Simulation summary

## CdSbO<sub>2</sub>F in No. 11
r2SCAN+D4 results
calculated lowest direct band-gap energy E<sub>dir</sub>: 2.628 eV

## (11-20)-oriented AuAg surface in No. 187, 4.3 Å thick
GGA-PBEsol results
calculated E<sub>g</sub>: 0.00 eV

## bismuth oxysulfide in No. 15, lead on the bismuth site, 1/16 substitution
HSE06 results
remark: doubtful
total spin magnetic moment of the cell: 1 μ_B

## CoPdAu<sub>2</sub>In in No. 156, silver on the indium site, 1/6 substitution
PET-OMat-S (machine-learned potential) results
substitutional energy: 0.94 eV

## (110)-oriented Ti<sub>5</sub>In<sub>4</sub>Ga surface in No. 123, 8.3 Å thick
r²SCAN results
surface energy: 1.40 J m-2

## hexagonal zirconium monoxide in No. 189, yttrium on the zirconium site (6-fold site), 1/18 substitution
HSE06 results
N(E) within ~0.4 eV of E<sub>F</sub>: 0.112 states/eV per atom

## (11-20)-oriented Ba<sub>2</sub>Zn<sub>2</sub>O<sub>2</sub>SeTe surface in No. 156, 10.5 Å thick
r2SCAN+D3(BJ)-ATM results
ionization energy: 4.30 eV

## monoclinic zinc diarsenide, platinum on the zinc site (site 2 of 2), 1/8 substitution
MS1 results
remark: doubtful: it includes the strain energy of another functional's geometry
substitutional energy: 0.60 eV

## GaAl<sub>5</sub>As<sub>6</sub> in No. 115
mBJ results
median optical transition energy: 4.949 eV

## TaNbO<sub>5</sub> in No. 9, rhenium on the tantalum site, 1/4 substitution
DD-RSH-CAM results
remark: doubtful: differences from other cells or methods may come from unequal k-meshes, smearings or other settings
maximum atom-resolved spin moment: 1.694 μ_B

## LaRh6Sn4 in P-6m2, Sb substituting for Sn (9-fold site), 1 in 12
MS-B86bl results
N(E) within ~0.4 eV of E<sub>F</sub>: 0.470 states/eV per atom

## Ga<sub>5</sub>NPAs<sub>3</sub> in No. 44, sulfur on the nitrogen site, 1/5 substitution
r²SCAN results
remark: doubtful
substitutional energy: -2.13 eV

## Ti2GaGe3 in Amm2
r2SCAN+SOC results
remark: doubtful: it includes the strain energy of another functional's geometry
formation energy: -0.46 eV per atom

## Th2CuAgAs2O2 in P-4m2, #115
r²SCAN results
N(E) within ~0.4 eV of E<sub>F</sub>: 0.028 states/eV per atom
mixing energy relative to ThCuAsO and ThAgAsO in the P4/nmm structure: 26.14 meV atom⁻¹

## SnGe<sub>3</sub> in No. 166, aluminum on the germanium site (site 3 of 3), doped with 16.7% aluminum
HSE03 results
N(E) within ~0.4 eV of E<sub>F</sub>: 0.184 states/eV per atom

## Co2Ge, (100) film, about 7 Å thick, with Pt for the outermost Co
GGA-PBEsol results
N(E) within ~0.2 eV of E<sub>F</sub>: 1.153 states/eV per atom
spin polarization around the Fermi energy: -58.27 %
maximum atom-resolved spin moment: 1.402 μ_B

## OsSi in Pm-3m, neutral Si vacancy, 32-atom cell
r²SCAN results
N(E) within ~0.4 eV of E<sub>F</sub>: 0.341 states/eV per atom

## Mn<sub>3</sub>WO<sub>6</sub> in No. 146, neutral manganese vacancy defect (site 1 of 3), 40-atom supercell, referenced to the pure elements
r²SCAN results
formation enthalpy: 2.60 eV

## (100)-oriented BaNi<sub>3</sub>P<sub>2</sub> surface in No. 12, 13.2 Å thick
HSE06 results
remark: doubtful: it includes the strain energy of another functional's geometry
surface energy: 1.05 J m-2

## YInZnS3 in Cmcm, Al substituting for Zn, 1 in 6
HSE06 results
calculated largest energy gap near the Fermi level: 2.275 eV
calculated HOMO-LUMO gap: 0.000 eV

## InSbS in No. 12, two-dimensional crystal, thickness 1 layer
optB86b-vdW results
ionization energy: 5.50 eV

## Ni<sub>10</sub>Au<sub>2</sub>InCo<sub>3</sub> in No. 47
r²SCAN results
formation energy: 0.10 eV per atom

## (100)-oriented KGeF<sub>3</sub> surface in No. 11, 13.5 Å thick
sX-LDA results
calculated E<sub>g</sub>: 4.42 eV

## Ir<sub>3</sub>Al<sub>4</sub> in No. 166, neutral aluminum-on-iridium antisite defect (11-fold site), 28-atom supercell
HSE06 results
N(E) within ~0.4 eV of E<sub>F</sub>: 0.228 states/eV per atom

## (001)-oriented FeAlGe surface in No. 129, 16.4 Å thick
r²SCAN results
surface energy: 1.49 J m-2

## RuPtNi3Al5 in P4mm, Zn substituting for Al (site 2 of 5), 1 in 20
SevenNet-l3i5 (machine-learned potential) results
substitutional energy: 0.72 eV

## (10-10)-oriented AgTlO<sub>2</sub> surface in No. 166, 9.9 Å thick
r²SCAN results
surface energy: 1.01 J m-2

## GeSb2Se2Te2 in R-3m
MACE-MPA-0 (machine-learned potential) results
formation energy: -0.05 eV per atom

## MoSi2-type Au<sub>2</sub>Al in No. 139, lithium on the aluminum site, 1/9 substitution
r²SCAN results
substitutional energy: -0.63 eV

## Y<sub>3</sub>Si<sub>4</sub> in No. 63, neutral neon in an interstitial position, 28-atom supercell
r²SCAN results
maximum atomic displacement in the host lattice: 0.172 Å

## Cr<sub>3</sub>Fe<sub>3</sub>GeAs<sub>2</sub> in No. 157
GGA-PBEsol results
N(E) within ~0.4 eV of E<sub>F</sub>: 0.979 states/eV per atom
spin polarization around the Fermi energy: 25.30 %
maximum atom-resolved spin moment: 1.933 μ_B

## Al<sub>3</sub>GaSn<sub>4</sub>Te<sub>4</sub> in No. 6
rVV10 results
average volume per atom: 33.8 Å³ per atom